PBEsol run on migration of the complex of substitutional Ti and a vacancy on Al sites along the Σ3 (112) symmetric tilt grain boundary about [1-10] in CsCl-structured RhAl (remark: not checked against measurements) finished: migration barrier E_m, [1-10] direction = 2.23 eV, migration barrier E_m, [11-1] direction = 2.85 eV, lowest activation energy for migration along the boundary minus that in the bulk = -0.61 eV, migration barrier in the easiest direction minus the bulk's, plus the segregation energy = -0.63 eV